DFT results

Formula & Space group & Theory & Remark & Enthalpy of formation [eV atom⁻¹] \\
\hline
AlIrTaLi & No. 216 & PET-OMat-S (machine-learned potential) & - & -0.7 \\
SnPdSb & No. 216 & SCAN & - & -0.3 \\
Al5In2As7 & No. 119 & AM05 & doubtful: it includes the strain energy of another functional's geometry & -0.3 \\
Zr2TiS2Se4 & C2/m & rev-vdW-DF2 & - & -1.4 \\
NbTaMo4 & Cmm2 & HSE06 & - & -0.1 \\
Ba2Br5 & No. 72 & PBEsol & - & -2.1 \\
TaP & I41md & SCAN & - & -1.0 \\
InHgRbBr6 & No. 149 & PBEsol & - & -1.1 \\
ordered NbTe1.25S0.75 & No. 8 & rVV10 & - & -0.6 \\
Al2MgSeS3 & No. 8 & r2SCAN+D3(BJ)-ATM & - & -1.4 \\
ZnPb2Se2Te & No. 164 & r2SCAN-L & - & -0.5 \\
KNaO & No. 160 & MACE-MPA-0 (machine-learned potential) & - & -1.2 \\
ordered Zr0.5Ti0.5Zn2 & No. 216 & HSE06 & - & -0.3 \\
P2O2S & No. 164 & PBEsol & - & -0.6 \\
Ti3AgN & P63/mmc & SCAN+rVV10 & - & -0.9 \\
FeAg2SiS4 & No. 42 & MACE-MPA-0 (machine-learned potential) & - & -0.3 \\
SnAg4Sb & No. 123 & PBEsol & - & 0.0 \\
Na2Cu2SeTe & P-6m2 & WC & - & -0.5 \\
ZnPt2Fe & No. 123 & WC & doubtful: it includes the strain energy of another functional's geometry & -0.4 \\
ZnCaCN & No. 129 & SCAN & - & -0.3 \\
TlSe-type In0.5Ga0.5Se & No. 140 & HSE06 & - & -0.6 \\
GePdNi2Si2 & P4mm & WC & - & -0.3 \\
Ca2CoPtN & P4/mmm & PET-OMat-S (machine-learned potential) & - & -0.7 \\
AgPO3 & No. 12 & BEEF-vdW & - & -1.3 \\
Ni6InSb & P-6m2 & vdW-DF2 & - & 0.0 \\
ZrNbW2C2 & Pm & SevenNet-0 (machine-learned potential) & - & -0.4 \\
PtNiGeSi & Pmn21 & vdW-DF-C09 & doubtful: it includes the strain energy of another functional's geometry & -0.5 \\
AlGa2N2P & No. 156 & PET-OMAD-S (machine-learned potential) & - & -0.5 \\
Ta2Ti4CN2 & C2 & BEEF-vdW & doubtful: it includes the strain energy of another functional's geometry & -0.9 \\
GaInS3 & No. 194 & r2SCAN+D3(BJ) & - & -0.7 \\
PdKNaC2 & No. 156 & HSE06 & - & 0.0 \\
MgCdZn4Te6 & P3m1 & optB88-vdW & doubtful: it includes the strain energy of another functional's geometry & -0.5 \\